Ca2Pd4InSi3 (P-4m2) | r²SCAN | volume-normalised absorption cross-section of a small spherical particle in water over 400–700 nm: 35 μm²/μm³ | volume-normalised absorption cross-section of a small spherical particle in water over 700–1350 nm: 4.9 μm²/μm³
intermetallic Hf6ZnIn (P4/mmm) | r²SCAN | volume-normalised absorption cross-section of a small spherical particle in water over 400–700 nm: 16 μm²/μm³ | volume-normalised absorption cross-section of a small spherical particle in water over 700–1350 nm: 3.8 μm²/μm³
lanthanum nickel silicide La12Ni6Si (Im-3) | r²SCAN | volume-normalised absorption cross-section of a small spherical particle in water over 400–700 nm: 18 μm²/μm³ | volume-normalised absorption cross-section of a small spherical particle in water over 700–1350 nm: 4.8 μm²/μm³
Cm (Fm-3m) | r²SCAN | volume-normalised absorption cross-section of a small spherical particle in water over 400–700 nm: 16 μm²/μm³ | volume-normalised absorption cross-section of a small spherical particle in water over 700–1350 nm: 3.9 μm²/μm³
intermetallic FeRuRh2 (I4/mmm) | r²SCAN | volume-normalised absorption cross-section of a small spherical particle in water over 400–700 nm: 6.8 μm²/μm³ | volume-normalised absorption cross-section of a small spherical particle in water over 700–1350 nm: 1.8 μm²/μm³
intermetallic SrAg2In2 (I4/mmm) | r²SCAN | volume-normalised absorption cross-section of a small spherical particle in water over 400–700 nm: 24 μm²/μm³ | volume-normalised absorption cross-section of a small spherical particle in water over 700–1350 nm: 4.9 μm²/μm³
intermetallic Mg2PdAl6 (P-3m1) | r²SCAN | volume-normalised absorption cross-section of a small spherical particle in water over 400–700 nm: 8.9 μm²/μm³ | volume-normalised absorption cross-section of a small spherical particle in water over 700–1350 nm: 2.8 μm²/μm³
scandium hafnium rhodium silicide ScHfRh4Si2 (Amm2) | r²SCAN | volume-normalised absorption cross-section of a small spherical particle in water over 400–700 nm: 12 μm²/μm³ | volume-normalised absorption cross-section of a small spherical particle in water over 700–1350 nm: 5.3 μm²/μm³
Ni12GaSb3 (P4/mmm) | r²SCAN | volume-normalised absorption cross-section of a small spherical particle in water over 400–700 nm: 20 μm²/μm³ | volume-normalised absorption cross-section of a small spherical particle in water over 700–1350 nm: 3.0 μm²/μm³
calcium silver germanide CaAg2Ge2 (I4/mmm) | r²SCAN | volume-normalised absorption cross-section of a small spherical particle in water over 400–700 nm: 16 μm²/μm³ | volume-normalised absorption cross-section of a small spherical particle in water over 700–1350 nm: 12 μm²/μm³
intermetallic Y2In2Ga (C2/m) | r²SCAN | volume-normalised absorption cross-section of a small spherical particle in water over 400–700 nm: 15 μm²/μm³ | volume-normalised absorption cross-section of a small spherical particle in water over 700–1350 nm: 6.3 μm²/μm³
barium rhodium boride Ba3Rh7B2 (R-3m) | r²SCAN | volume-normalised absorption cross-section of a small spherical particle in water over 400–700 nm: 19 μm²/μm³ | volume-normalised absorption cross-section of a small spherical particle in water over 700–1350 nm: 5.3 μm²/μm³